DFT results

A surface Si atom (bonded to 3 Co and Si, and to Co of the adsorbate; 0.1 Å above the adsorbate-free surface's top heavy atom) beside reacted Co(CO)3(NO) (split into C2CoNO3 (on Co and Si) and CO (on Co)) on Si-terminated bare CoSi2(111) surface (outermost trilayer Si-Co-Si) (coverage 0.91 per nm²) was studied in r2SCAN+rVV10 (remark: other products may be lower), where its shortest Si–Co bond length equals 2.22 Å, its longest Si-Co bond distance equals 2.32 Å, its length of the Si–Si bond equals 2.55 Å and its surface–adsorbate Si–Co bond length equals 2.55 Å.